In-Ga-Zn oxide (amorphous, 10:1:1 metal atomic ratio), O atom (bonded to 3 In and 1 Ga; 2.94 Å from the defect) at an O vacancy holding two H (charge +2; as one H on metal and a hydroxyl; the missing O was bonded to 3 In and 1 Ga; nearest metals Ga at 1.8 Å, In at 2.2 Å, In at 2.5 Å, In at 2.8 Å and In at 3.6 Å)
functional: LAK on r2SCAN geometries
remark: such values missed their lab check; a learned potential made the glass; includes a lasting rearrangement of the glass
quadrupole coupling C_Q of ¹⁷O: -2.62 MHz

amorphous oxide of Ga and Zn in the atomic ratio 5:1, O atom (bonded to 3 Ga; 3.81 Å from the defect) at an O vacancy holding one H (charge -1; as H on metal; the missing O was bonded to 3 Ga; nearest metals Ga at 1.6 Å, Ga at 2.1 Å, Ga at 2.2 Å, Zn at 3.2 Å and Ga at 3.6 Å)
functional: DFT (r2SCAN)
remark: such values missed their lab check; a learned potential made the glass; metals trap two of the electrons
quadrupole coupling C_Q of ¹⁷O: 5.85 MHz
field-gradient asymmetry η: 0.41

amorphous oxide of In and Ga in the atomic ratio 2:1, O atom (bonded to 1 In and 2 Ga; 3.59 Å from the defect) at an O vacancy (charge +2; the missing O was bonded to 2 In and 1 Ga; nearest metals Ga at 2.0 Å, In at 2.3 Å, In at 2.6 Å, Ga at 2.9 Å and Ga at 3.7 Å)
functional: HSE06 on r2SCAN geometries
remark: such values missed their lab check; a learned potential made the glass; the sign means little, as η is near 1
quadrupole coupling C_Q of ¹⁷O: 4.02 MHz

amorphous oxide of Ga and Zn in the atomic ratio 2:1, O atom (bonded to 1 Ga and 3 Zn; 3.31 Å from the defect) at interstitial H (charge -1; as a hydroxyl; nearest metals Ga at 2.5 Å, Ga at 2.5 Å, Ga at 2.6 Å, Ga at 3.0 Å and Ga at 3.1 Å)
functional: DFT (r2SCAN)
remark: such values missed their lab check; a learned potential made the glass; metals trap two of the electrons; includes a lasting rearrangement of the glass
quadrupole coupling C_Q of ¹⁷O: 2.92 MHz
field-gradient asymmetry η: 0.86

In-Ga-Zn oxide (amorphous, 3:2:1 metal atomic ratio), O atom (bonded to 2 In and 2 Ga at 1.94 to 2.29 Å), quenched, defect-free, sample ID 7
functional: HSE06 on r2SCAN geometries
remark: such values missed their lab check; a learned potential made the glass
quadrupole coupling C_Q of ¹⁷O: -3.03 MHz

amorphous In-Zn oxide (In:Zn = 2:1), O atom (bonded to 4 In at 2.17 to 2.41 Å), defect-free, quenched sample 8
functional: HSE06 on r2SCAN geometries
remark: such values missed their lab check; a learned potential made the glass; the sign means little, as η is near 1
quadrupole coupling C_Q of ¹⁷O: 2.42 MHz

amorphous oxide of In and Ga in the atomic ratio 1:2, O atom (bonded to 1 In and 2 Ga at 1.83 to 2.16 Å), quenched, defect-free, sample ID 4
functional: DFT (r2SCAN)
remark: such values missed their lab check; a learned potential made the glass
quadrupole coupling C_Q of ¹⁷O: 5.03 MHz
field-gradient asymmetry η: 0.11

amorphous oxide of In and Zn in the atomic ratio 5:1, O atom (bonded to 4 In; 2.99 Å from the defect) at an O vacancy holding two H (charge 0; as two H on metals; the missing O was bonded to 3 In; nearest metals In at 2.0 Å, In at 2.3 Å, In at 2.5 Å, Zn at 2.9 Å and In at 3.4 Å)
functional: DFT (r2SCAN)
remark: such values missed their lab check; a learned potential made the glass
quadrupole coupling C_Q of ¹⁷O: 1.79 MHz
field-gradient asymmetry η: 0.31